DFT results

crystal & space group & method & E$_{form}$ [eV/atom] & measured \\
\hline
Sc$_3$CuAl$_3$Ge$_2$ & P$\bar{6}$2m & DFT (r2SCAN) & -0.68 & - \\
K$_2$AsS$_3$ & C2/m & DFT (r2SCAN) & -0.94 & - \\
ZnIn2SnP4 & I-4 & r²SCANh & -0.34 & - \\
SrBiVO$_5$ & P$\bar{1}$ & DFT (r2SCAN) & -2.53 & - \\
Tl$_5$PbBi$_2$ & Pbam & r²SCAN+rVV10 & -0.03 & - \\
2H-BaNiO3 & P63/mmc & r²SCAN+U & -1.88 & - \\
Mn$_3$CoSi$_4$ & R3 & DFT (r2SCAN) & -0.33 & - \\
NbMo & Cmmm & DFT (r2SCAN) & -0.08 & - \\
TiAl3-type NbGa$_3$ & - & vdW-DF-cx & -0.34 & - \\
ZrTa$_2$C$_2$ & Immm & DFT (r2SCAN) & -0.77 & - \\
MgAgGa & Immm & DFT (r2SCAN) & -0.12 & - \\
Rb$_2$LiNbS$_4$ & Fddd & r²SCAN+rVV10 & -1.43 & - \\
SrAg$_{12}$ & I4/mmm & DFT (r2SCAN) & -0.06 & - \\
HfTe2 & P-3m1 & vdW-DF-cx & -0.81 & - \\
Ag$_3$Al & R3 & DFT (r2SCAN) & -0.06 & - \\
LuAP (LuAlO$_3$) & Pnma & r²SCAN+rVV10 & -3.68 & - \\
CePd2Al3 & P6/mmm & DFT (r2SCAN) & -0.86 & - \\
tin sesquisulfide (Sn$_2$S$_3$) & P$\bar{3}$m1 & rev-vdW-DF2 & -0.43 & Sn2S3 (Pnma): formation enthalpy -263.59 kJ/mol (298 K) \\
TaBeB & P$\bar{6}$m2 & DFT (r2SCAN) & -0.73 & - \\
CaZrV$_2$O$_8$ & I$\bar{4}$m2 & DFT (r2SCAN) & -3.06 & - \\
SrCdGa$_4$O$_8$ & Imm2 & DFT (r2SCAN) & -2.12 & - \\
Ta2Al4C5 & R-3m & DFT (r2SCAN) & -0.35 & - \\
Na2Si2S5 & Cmcm & r²SCAN+rVV10 & -1.06 & - \\
CdZnAlSbTe2 & Cm & DFT (r2SCAN) & -0.45 & - \\